First-principles data

1. Ru12W13Mg4 in #217, (310) surface plane: r²SCAN γ_surf 2.80 J m⁻²
2. Cs4Mg3Cd3Te8 in I222, (001) surface: r2SCAN+rVV10 γ_surf 0.34 J m⁻²
3. Zn14CuTlS16 in #115, (100) surface plane: r²SCAN (remark: may be polar) γ_surf 0.56 J m⁻²
4. ordered BeGe0.4Si0.6N2 in #21, (401) surface plane: r²SCAN γ_surf 2.72 J m⁻²
5. AlVSiO5 in Pnma, (010) surface: r²SCAN γ_surf 0.86 J m⁻²
6. CaGeI4 in #65, (100) surface plane: r²SCAN γ_surf 0.13 J m⁻²
7. rhombohedral AlBiO3 in #161, (10-14) surface plane: r²SCAN γ_surf 1.20 J m⁻²
8. InAlF4 in Cc, (31-1) surface: r²SCAN γ_surf 0.39 J m⁻²
9. Ir2Re6HfScHo2 in #156, (01-13) surface plane: r²SCAN γ_surf 2.62 J m⁻²
10. Al3Ga5PdO14 in #8, (001) surface plane: r²SCAN γ_surf 1.50 J m⁻²
11. CaYPt in Pnma, (010) surface: r²SCAN γ_surf 0.84 J m⁻²
12. Mg3BSb3 in #176, (21-30) surface plane: r2SCAN+rVV10 γ_surf 0.40 J m⁻²
13. Re5WZr3 in #148, (2-1-13) surface plane: r²SCAN γ_surf 3.04 J m⁻²
14. NaCaPt6Cu2B2 in P6/mmm, (10-10) surface: r²SCAN γ_surf 1.53 J m⁻²
15. Rh7Lu4Ge6 in #229, (111) surface plane: r²SCAN γ_surf 1.62 J m⁻²
16. TlScO4H2 in #6, (110) surface plane: r2SCAN+rVV10 γ_surf 1.01 J m⁻²